Calculations on TaSn2Al3Ca3O14 in P321 with optB88-vdW yield a computed band-gap energy of 3.28 eV.